DFT results

Task: estimate the DFT-HSE06 result for Zn6ScTi2O4N5 (space group Cmc21).
Answer: average volume per atom 12.2 Å³/atom

Q: What does r2SCANh give for ZnNbF6 (space group R-3)?
A: The average volume per atom is 13.8 Å³/atom.

Task: estimate the DFT-r2SCAN result for CrRuB8 (space group P21212).
Answer: shear modulus μ 225 GPa and elastic modulus 527 GPa

Q: What does DFT-r2SCAN give for Ti5Ir4 (space group P-3m1)?
A: The average volume per atom is 15.0 Å³/atom.